Compound & Case & Theory & Remark & In 3d5/2 core-electron binding energy (CEBE) relative to vacuum after calibration to a single measured line [eV] \\
\hline
bare amorphous InGaZnO4 & surface In atom (bonded to 4 O; 1.1 Å below the surface's top heavy atom) & r2SCAN ΔSCF on r2SCAN+rVV10 geometries & its lab check passed, but had no case like this; one small patch, and a learned potential made the glass; its calibration, in a metal, may not carry over & 450.23 \\